{"compound": "amorphous SiO2 with 4.1 OH/nm²", "system": "reaction O-H* + Hf(NMe2)4 → O-Hf(NMe2)3* + HNMe2 (Hf(NMe2)4 = tetrakis(dimethylamido)hafnium) at a full inhibitor layer of dichlorodimethylsilane (bound by SiMe2Cl2 + H* → SiC2H6Cl* + HCl; 2.8 per nm²), less one molecule per cell,, in-plane cell area 1.45 nm²", "method": "optB88-vdW//r2SCAN+rVV10", "remark": "not checked against measurements; from a constrained structure, not a true saddle; one patch of a glass that a learned potential made; the slab has a lower form", "TS energy relative to separated reactants [eV]": -0.99, "activation energy from the adsorbed state [eV]": 0.11}